Simulation summary

Crystal; Space group; Case; Theory; Remark; Result
TiRhP; F-43m, No. 216; -; PET-OMat-S (machine-learned potential); -; volume per atom 15.9 A^3/atom
ordered Na0.5Li0.5O; P-6m2, No. 187; -; HISS; -; "calculated direct band gap 5.754 eV; hole conductivity effective mass (directional harmonic mean) 2.219 m0; second-order elastic constant C11 -1884 GPa; second-order elastic constant C12 2095 GPa; second-order elastic constant C13 -11.14 GPa; second-order elastic constant C33 163.2 GPa"
VMo; Cmmm; -; hybrid DFT (HSE06); -; "electronic DOS in a window of about ±0.2 eV centered on the Fermi energy 0.660 states/eV per atom; average Fermi velocity 6.987 10⁵ m/s"
TiW3; Immm, No. 71; -; hybrid DFT (HSE06); -; lowest Γ-point phonon frequency excluding acoustic modes (imaginary reported as negative) 148.5 cm⁻¹
Ba2LaHfO6; C2/m, No. 12; -; OFR2; -; volume per atom 16.3 A^3/atom
TiMoS3Te; P3m1, No. 156; under 4 GPa; r2SCAN+D3(BJ); without LO-TO splitting; highest optical phonon frequency at Γ 467 cm⁻¹
VCu; P4/mmm; on the lattice of VPt; optB86b-vdW; -; lowest Γ-point phonon frequency excluding acoustic modes (imaginary reported as negative) 170.5 cm⁻¹
Y2Rh4AlGa3; Amm2, No. 38; -; r2SCAN+rVV10; -; electronic DOS in a window of about ±0.2 eV centered on the Fermi energy 0.470 states/eV per atom
Al5PBi2Sb2; R3m, No. 160; -; DFT (PBEsol); -; lowest Γ-point phonon frequency excluding acoustic modes (imaginary reported as negative) 27.51 cm⁻¹
BaMg2InGa; I4mm, No. 107; -; r2SCAN+D3(BJ)-ATM; -; ΔEf -0.40 eV/atom
PtRh4Au4; I4/mmm, No. 139; -; hybrid DFT (HSE06); doubtful; ΔEf 0.11 eV/atom
CaBe2P2; P-3m1; on the lattice of SrBe2P2; DFT (r2SCAN); -; "mean nearest-neighbour distance 2.428 Å; average of the 6 shortest interatomic distances from the Ca site 2.972 Å"
PtCu3Ag2; P-3m1, No. 164; -; EAM (force field); without LO-TO splitting; highest optical phonon frequency at Γ 221 cm⁻¹
Cu3N; Pm-3m; +3% uniaxial strain along [111]; AM05; -; "total energy per atom referenced to zero strain 2.036 meV/atom; uniaxial stress (tension positive) 1.712 GPa"
RaAu2I6; I4/mmm, No. 139; -; DFT (PBEsol); -; "electronic DOS in a window of about ±0.2 eV centered on the Fermi energy 0.386 states/eV per atom; VRH shear modulus G 9.05 GPa; Hill-averaged Young's modulus 24.74 GPa; isotropic Poisson ratio (VRH) 0.368; polycrystalline longitudinal sound velocity 2.488 km/s; transverse elastic wave velocity in the polycrystal 1.138 km/s"
Ga5AlAs4Sb2; P3m1, No. 156; -; CAM-B3LYP; -; calculated direct band gap 2.896 eV
GaSbO4; F-43m, No. 216; -; hybrid DFT (HSE06); -; bulk modulus B0 94 GPa
pyrite-type SiN2; -; uniaxial strain ε = -1% along [111]; M05; -; calculated band gap 7.30 eV
Nb2W3Mo4; P-3m1, No. 164; -; hybrid DFT (HSE06); -; bulk modulus B0 280 GPa
Mg3Sb2O8; R-3m, No. 166; -; DFT (PBEsol); doubtful; hole conductivity effective mass (directional harmonic mean) 0.812 m0
Au3Zn2Al; Cmmm; at 5 GPa; hybrid DFT (HSE06); -; volume per atom 15.4 A^3/atom
Al3B2P3As2; R3m, No. 160; +0.75% biaxial strain parallel to (0001); DFT (r2SCAN); without LO-TO splitting; highest optical phonon frequency at Γ 743 cm⁻¹
WIn2PO8; Cmmm, No. 65; -; vdW-DF-C09; -; volume per atom 11.2 A^3/atom
Ta4Mo3; P6/mmm, No. 191; -; DFT (LDA); -; electronic DOS in a window of about ±0.2 eV centered on the Fermi energy 0.900 states/eV per atom